Calculated properties

When Na3Sr3Zn3BiAs2 in Imm2 is calculated with r2SCAN+D4, the atomic volume is 26.2 A^3/atom.
We ran r2SCAN meta-GGA on Zn4Se2STe in #6 and found that its mass density is 5.153 g cm⁻³, its average nearest-neighbour interatomic distance is 2.418 Å, its a-axis lattice constant is 6.620 Å, its lattice parameter b is 4.037 Å, its c-axis length is 6.983 Å and its lattice angle β of the conventional cell is 90.00 °.